Mn$_{2}$FeGa, thin (110)-oriented layer, about 8 Å thick, with aluminum in place of the outermost gallium by GGA-PBEsol (remark: doubtful: the cells may be in different spin or electronic states, so their differences needn't come from the stated change) → net magnetization 0.49 μB per atom
Cr$_{3}$Ru (P4/mmm) by TM (remark: doubtful) → net magnetization 0.40 μB per atom